Simulation summary

When P on Si's site next to P on Si's site in Si2N2O (space group Cmc21) (charge -2, C1 symmetry, atom: the defect's P, with 3 N and 1 O as neighbours) is calculated with r²SCAN, the on-site force constant (stiffest axis, with all other atoms held) is 72.6 eV/Å², the on-site force constant (middle axis, with all other atoms held) is 44.6 eV/Å² and the on-site force constant (softest axis, with all other atoms held) is 37.7 eV/Å².